First-principles data

orthorhombic Mn₅Ga₆ (Immm) was studied in PBEsol, where its formation energy from the elements equals -0.1 eV/atom.